Calculations on an O atom (bonded to 1 Si at 1.65 Å, 2 Hf at 2.35 to 2.54 Å and 1 Zr at 2.40 Å; bonded to the added Si; 4.1 Å into the orthorhombic Hf0.5Zr0.5O2 from the electrode's outer plane that the polarization points towards) at Si on Zr's site (3.5 Å into the orthorhombic Hf0.5Zr0.5O2 from the electrode's outer plane that the polarization points towards) in a stack of W(001)/orthorhombic Hf₀.₅Zr₀.₅O₂/W(001) stack with 6.0 extra O atoms per nm² with r2SCAN (remark: one small model of the interface; the stack has a lower, rebuilt form; atoms move off their sites) yield a ground-state QTAIM charge of O of -1.58 e and a screening charge (electrons gained) on the core-hole atom in bands within roughly 1 eV of EF of 0.00.
Calculations on the oxygen vacancy paired with a lanthanum atom occupying a zirconium lattice site in m-ZrO₂ (O site (3 × Zr, 2.05–2.16 Å), q = -1) with r2SCAN (remark: the vacancy's electrons may be shared out unevenly) yield a Bader effective charge of an individual O atom at a distance of 2.3 Å from the defect center of -1.30 e, a Bader effective charge of an individual O atom at a distance of 2.5 Å from the defect center of -1.29 e, a Bader effective charge of an individual O atom at a distance of 2.6 Å from the defect center of -1.34 e, an average partial charge from Bader analysis of 2 oxygen atoms 2.7 Å away from the defect center of -1.35 e, a Bader effective charge of an individual Zr atom at a distance of 2.7 Å from the defect center of 2.20 e and a Bader effective charge of an individual Zr atom at a distance of 2.8 Å from the defect center of 2.10 e.
Calculations on a surface O atom (bonded to Zn, and to W of the adsorbate; 0.2 Å above the adsorbate-free surface's top heavy atom) beside the adsorbed product of the step O-H* + WF6 → O-WF5* + HF on hydroxylated wurtzite-phase ZnO(101̄0) carrying 3.0 terminal and 3.0 bridging OH with 3.0 co-adsorbed H₂O per nm² (adsorption density 0.75 nm⁻²) with r2SCAN on r2SCAN+rVV10 geometries (remark: the product may have lower forms) yield a ground-state QTAIM charge of O of -1.01 e.
With r2SCAN, we obtain for an O atom (bonded to 2 Hf at 1.91 to 1.99 Å with an angle of 122°; 2.2 Å from the defect's centre; 2.3 Å into the amorphous HfO2 from the electrode's outer plane) at a Ti vacancy (in the electrode's outer plane) in a stack of non-crystalline HfO₂ confined between the (001) faces of two Ti₃AlC electrodes (remark: one small model of the interface; the stack's own moments are left out) a ground-state QTAIM charge of O of -1.27 e and a screening charge (electrons gained) on the core-hole atom in bands within roughly 1 eV of EF of 0.00.
With r2SCAN on r2SCAN+rVV10 geometries, we obtain for a surface O atom (bonded to Si, and to Si of the adsorbate; 0.3 Å below the adsorbate-free surface's top heavy atom) beside the adsorbed product of the step O-H* + SiMe(OMe)3 → O-SiMe(OMe)2* + MeOH on (101)-oriented α-cristobalite SiO₂ with a single-silanol surface concentration of 4.9 × 10¹⁴ cm⁻² (adsorption density 0.61 nm⁻²) (remark: the product may have lower forms) a ground-state QTAIM charge of O of -1.63 e and an O Bader charge (core-hole state, incl. hole charge) of -0.91 e.
With r2SCAN, we obtain for F on O's site next to La on Hf's site in HfZrO4 in Pc (polar orthorhombic phase, Hf and Zr in alternate (001) planes, charge -2, on the O site with 2 Zr at 2.04 to 2.16 Å and 1 Hf at 2.13 Å) a Bader effective charge of an individual O atom at a distance of 2.2 Å from the defect center of -1.33 e, a Bader effective charge of an individual O atom at a distance of 2.3 Å from the defect center of -1.37 e, a Bader effective charge of an individual O atom at a distance of 2.4 Å from the defect center of -1.32 e, a Bader effective charge of an individual O atom at a distance of 2.6 Å from the defect center of -1.32 e, a Bader effective charge of an individual Zr atom at a distance of 2.7 Å from the defect center of 2.65 e and a Bader effective charge of an individual O atom at a distance of 2.8 Å from the defect center of -1.30 e.
With r2SCAN on r2SCAN+rVV10 geometries, we obtain for a surface O atom (bonded to 2 Hf, and to P of the adsorbate; 0.1 Å above the adsorbate-free surface's top heavy atom) beside reacted PCl3 (split into Cl2P (on Hf and O) and Cl (on Hf)) on bare monoclinic HfO2(-111) (coverage 0.76 per nm²) (remark: other products may be lower) a ground-state QTAIM charge of O of -1.47 e and an O Bader charge (core-hole state, incl. hole charge) of -0.88 e.
With r2SCAN on r2SCAN+rVV10 geometries, we obtain for an O atom (bonded to 3 Ta of the surface; one of 3 alike) of reacted RuO4 (split into ORu (on Ta) and 3 × O (on Ta)) on bare Ta(110) surface (adsorption density 0.81 nm⁻²) (remark: other products may be lower) a ground-state QTAIM charge of O of -1.24 e, an O Bader charge (core-hole state, incl. hole charge) of -0.82 e, an increase in the adsorbate's Bader electron population with the core hole (an overestimate of the charge transfer) of 0.63 and a spread of the O 1s initial-state shifts across like atoms (highest minus lowest) of 0.21 eV.
With r2SCAN, we obtain for F on O's site next to In on Ga's site in beta-Ga2O3 in C2/m (charge +1, on the Ga site with 6 O at 1.94 to 2.07 Å and the O site with 3 Ga at 1.84 to 1.94 Å) a Bader effective charge of an individual O atom at a distance of 4.4 Å from the defect center of -1.31 e.
With r2SCAN, we obtain for a zirconium atom occupying a lanthanum lattice site paired with an aluminum atom occupying a lanthanum lattice site in hexagonal La₂O₃ (charge state +1) a Bader effective charge of an individual O atom at a distance of 3.8 Å from the defect center of -1.40 e, a Bader effective charge of an individual La atom at a distance of 4.2 Å from the defect center of 2.09 e, an average partial charge from Bader analysis of 2 oxygen atoms 4.4 Å away from the defect center of -1.38 e, a Bader effective charge of an individual La atom at a distance of 4.9 Å from the defect center of 2.09 e and a Bader effective charge of an individual O atom at a distance of 5.3 Å from the defect center of -1.40 e.
Calculations on an O atom (bonded to C; O-C 1.17 Å; one of 3 alike) of intact adsorbed W(CO)6 on bare, unpassivated (101̄0) GaN (adsorption density 1.01 nm⁻²) with r2SCAN on r2SCAN+rVV10 geometries (remark: at best metastable, as a reacted form is lower) yield a ground-state QTAIM charge of O of -1.19 e, an O Bader charge (core-hole state, incl. hole charge) of -0.74 e, an increase in the adsorbate's Bader electron population with the core hole (an overestimate of the charge transfer) of 0.26 and a spread of the O 1s initial-state shifts across like atoms (highest minus lowest) of 0.20 eV.
With r2SCAN, we obtain for a copper atom occupying a hafnium lattice site in hafnon (HfSiO₄) (charge -3, atom: O with 1 Si at 1.60 Å, 1 Hf at 2.11 Å and 1 Cu at 2.18 Å, 2.2 Å from the defect) an O Bader charge q (ground state) of -1.48 e and a Bader charge difference Δq of O (defective minus pristine crystal) of 0.01 e.
With r2SCAN, we obtain for a lanthanum atom occupying an aluminum lattice site paired with a fluorine atom occupying an oxygen lattice site in α-Al₂O₃ in R3̄c (charge +1, atom: O with 3 Al at 1.84 to 1.92 Å and 1 La at 2.47 Å, 2.5 Å from the defect) an O Bader charge q (ground state) of -1.62 e and a Bader charge difference Δq of O (defective minus pristine crystal) of 0.05 e.